Computed values

orthorhombic Ti2Co3NiAl10 (#38) was studied in GGA-PBEsol, where its N(E) within ~0.4 eV of E_F equals 0.459 states/eV per atom.
Within GGA-PBEsol, orthorhombic PdNi (#63) (↑↓↑↓ spin stacking of (001) planes) is found to have a N(E) within ~0.4 eV of E_F of 2.179 states/eV per atom, a maximum spin magnetic moment on a single atom of 0.358 μB and a total energy relative to the FM-initialised calculation of 79.43 meV per Ni atom.
Within HSE, orthorhombic In3Ga3PSb5 (#25) (-2.4% biaxial strain parallel to (001)) is found to have a N(E) within ~0.4 eV of E_F of 0.290 states/eV per atom.
CrPt4 (P-1) (-3.6% biaxial strain in the (100) plane) was studied in LDA, where its N(E) within ~0.4 eV of E_F equals 1.157 states/eV per atom and its maximum spin magnetic moment on a single atom equals 1.966 μB.
Within OFR2, rhombohedral SnSi7C3Ge5 (#160) is found to have a N(E) within ~0.4 eV of E_F of 0.105 states/eV per atom.
Within r²SCAN, orthorhombic Ta11W (#65) (+3% biaxial strain parallel to (001)) is found to have a N(E) within ~0.4 eV of E_F of 1.214 states/eV per atom, an energy difference ΔE with respect to the unstrained lattice of 24.11 meV/atom and a mean in-plane normal stress in the tension-positive convention of 6.856 GPa.
tetragonal Sc2Ti2Ni7Pd5 (#121) (+3% biaxial strain parallel to (001)) was studied in GGA-PBEsol, where its N(E) within ~0.4 eV of E_F equals 0.769 states/eV per atom, its energy difference ΔE with respect to the unstrained lattice equals 15.65 meV/atom and its mean in-plane normal stress in the tension-positive convention equals 6.174 GPa.
tetragonal Ta4FeP (#124) (-2.4% biaxial strain parallel to (001)) was studied in r²SCAN, where its N(E) within ~0.4 eV of E_F equals 0.746 states/eV per atom, its energy difference ΔE with respect to the unstrained lattice equals 26.22 meV/atom and its mean in-plane normal stress in the tension-positive convention equals -11.16 GPa.
monoclinic ZrTa5B6 (#12) (-2% biaxial strain parallel to (001)) was studied in r²SCAN, where its N(E) within ~0.4 eV of E_F equals 0.185 states/eV per atom, its energy difference ΔE with respect to the unstrained lattice equals 16.52 meV/atom and its mean in-plane normal stress in the tension-positive convention equals -10.79 GPa.
Within HISS, tetragonal Co2Pt2Ni3Al7 (#123) (constrained to the Ir2Pt2Ni3Al7 lattice) is found to have a N(E) within ~0.4 eV of E_F of 0.252 states/eV per atom.
tetragonal NiTa3Nb2Ru6 (#99) was studied in HSE, where its N(E) within ~0.4 eV of E_F equals 0.420 states/eV per atom.
Within r²SCAN, hexagonal HfNi6Ge6 (#191) (biaxially strained by +1.5% in the (0001) plane, cell otherwise fixed) is found to have a N(E) within ~0.4 eV of E_F of 0.559 states/eV per atom, an energy difference ΔE with respect to the unstrained lattice of 6.381 meV/atom and a mean in-plane normal stress in the tension-positive convention of 4.961 GPa.